First-principles data

HSE06 ΔSCF on r2SCAN+rVV10 geometries predicts that an O atom (in Cl2HMoO2; bonded to Mo) of the adsorbed product of the step O-MoOCl3* + H2O → O-MoOCl2(OH)* + HCl (earlier: MoOCl4 binds at O-H and loses Cl as HCl) on (101) surface of α-cristobalite SiO2 with a single-silanol density of 4.9 nm⁻² (surface coverage 0.61 nm⁻²) (remark: not checked against measurements; the product may have lower forms) has an O 1s CLS vs. Mo-bonded O in gas-phase MoOCl4 of -1.42 eV.

r2SCAN ΔSCF on HSE06 geometries predicts that an O atom (bonded to 1 H at 0.98 Å, 2 Al at 1.86 to 1.97 Å and 1 Zr at 2.69 Å; bonded to the added H; 1.2 Å into the amorphous Al2O3 from the interface) at interstitial H (charge +1; 1.5 Å into the amorphous Al2O3 from the interface) in a stack of amorphous Al2O3 with an orthorhombic Hf0.5Zr0.5O2(100) overlayer (remark: atoms' shifts narrowly missed their lab check; one small model of the interface; the alloy is an ordered stand-in) has a XPS binding-energy shift of O 1s from the same atom's defect-free value of 2.67 eV.

HSE06 ΔSCF predicts that an O atom (bonded to 2 Si at 1.59 to 1.63 Å with an angle of 154°; 2.6 Å from the defect's centre; 0.4 Å into the amorphous Si4O5N2 from the interface) at interstitial H (charge +1; 1.0 Å into the Si from the interface) in a stack of Si4O5N2/Si(001) (remark: atoms' shifts narrowly missed their lab check; one small model of the interface) has a XPS binding-energy shift of O 1s from the same atom's defect-free value of 0.93 eV.

r2SCAN ΔSCF on HSE06 geometries predicts that an O atom (bonded to 2 Si at 1.61 to 1.64 Å with an angle of 137°; 2.6 Å from the defect's centre; 5.4 Å into the amorphous SiO2 from the interface) at an O vacancy (charge 0; 4.7 Å into the amorphous SiO2 from the interface) in a stack of SiO2/Si(110) (remark: atoms' shifts narrowly missed their lab check; one small model of the interface) has an O 1s core-electron binding energy shift (ΔCEBE), zeroed at the interior average of the amorphous SiO2 film without the defect of -0.12 eV.

r2SCAN ΔSCF gives a vacancy of O next to a vacancy of O in α-SnO in P4/nmm (charge +2, atom: O with 4 Sn at 2.17 to 2.36 Å, 2.5 Å from the defect) (remark: such values missed their lab check) a ΔBE(O 1s) vs. defect-free bulk of 0.45 eV, an initial-state contribution to the O 1s core-level shift relative to the perfect crystal of 0.61 eV and a core-hole screening component of the oxygen 1s XPS chemical shift vs. the defect-free crystal of -0.16 eV.

HSE06 ΔSCF on r2SCAN geometries predicts that an O atom (neighbours Ga at 1.85 Å (which has 4 O), Ga at 1.87 Å (4 O), Zn at 2.02 Å (4 O)) in low-density amorphous InGaZnO4 (5.53 g/cm³) (defect-free quenched configuration #2) (remark: not checked against measurements; a learned potential made the glass) has an O 1s binding energy relative to the average for oxygen in the defect-free film of 0.40 eV.

LAK ΔSCF on r2SCAN geometries predicts that an O atom (neighbours Zn at 1.95 Å (which has 4 O), Zn at 1.97 Å (4 O), Zn at 1.97 Å (4 O), Zn at 2.00 Å (4 O)) in amorphous Ga-Zn oxide (Ga:Zn = 1:5) (defect-free, quenched sample 2) (remark: not checked against measurements; a learned potential made the glass) has an O 1s binding energy relative to the average for oxygen in the defect-free film of -0.28 eV.

r2SCAN ΔSCF on r2SCAN+rVV10 geometries predicts that an O atom (bonded to H and Si, and to Ru of the surface) of intact adsorbed SiMe3(OH) on pristine RuAl(110) (surface coverage 1.00 nm⁻²) (remark: not checked against measurements) has a core-level O 1s binding-energy shift (relative to O bonded to H and Si in gaseous SiMe3(OH), after adding the adsorbate-free surface's work function) of -0.69 eV, an initial-state part of the O 1s shift (relative to O bonded to H and Si in gaseous SiMe3(OH), after adding the adsorbate-free surface's work function) of 2.09 eV and a final-state (screening) part of the O 1s shift (relative to O bonded to H and Si in gaseous SiMe3(OH), after adding the adsorbate-free surface's work function) of -2.78 eV.